Compound & Symmetry & System & Method & Remark & Result & experiment \\
\hline
tetragonal Pd8PI & P-4, no. 81 & - & PBE & - & density of states within about 0.4 eV of the Fermi energy 0.530 states/eV per atom & - \\
6H-CdI2 & P3m1, no. 156 & - & PBE+D3(BJ) & - & length of lattice vector a 4.241 Å; unit-cell parameter c 20.45 Å; density ρ 5.728 g/cm3; mean NN distance 2.997 Å; mean interlayer d-spacing 6.816 Å & CdI2 (α (C6), P-3m1): density = 5.67 g/cm³ \\
2H-SnS2 & - & nanosheet, 2 layers & r2SCAN+rVV10 & - & ionization energy 7.05 eV & SnS2 (P-3m1): ionisation energy = 6.44 eV (single crystal, 300 K, slight surface contamination, possible band bending, XPS) \\
hexagonal Ca3Hg3AsP2 & P-6, no. 174 & - & PET-OMAD-S (machine-learned potential) & - & E_f -0.63 eV/atom & - \\
2H-WSSe & P63mc & sheet, 3 layers & PBE+D3(BJ) & - & cleavage energy E_cl 0.66 J/m² & - \\
1T-SnSe2 & P-3m1, no. 164 & - & LDA & - & theoretical energy gap 0.20 eV & band gap = 1.0 eV \\
HfZr2Se6 & - & nanosheet & r2SCAN+rVV10 & - & conduction band minimum below the vacuum level 5.12 eV & - \\
Bi2Sb2S3Te3 & - & Pb substituting for Sb (6-fold site) in a sheet, 1 in 4 & revPBE & doubtful: the moment doesn't fit the electron count, so bands are partly filled on this k-mesh & theoretical width of the largest electronic gap close to E_F 1.067 eV; theoretical E_LUMO − E_HOMO 0.000 eV & - \\
trigonal ZrTi2N3 & P-3m1, no. 164 & - & PBE & - & length of lattice vector a 3.094 Å; unit-cell parameter c 7.566 Å & - \\
Ta3Nb3C2N4 & Cm & Si substituting for C (next to 4 Nb and 2 Ta), 25% Si & PBEsol & - & length of lattice vector a 12.23 Å; cell parameter along the b axis 3.045 Å; unit-cell parameter c 7.621 Å; average distance from the dopant site to its 6 nearest neighbors 2.363 Å; relative change in mean atomic volume 4.381 % & - \\
monoclinic Ni2GeSi(010) slab & P21/m, no. 11 & 5.1 Å film & r2SCAN & doubtful: it includes the strain energy of another functional's geometry & surface formation energy 1.76 J/m² & - \\
tetragonal KLiHfN2 & P-4m2, no. 115 & - & PBE & - & volume 17.6 A^3/atom & - \\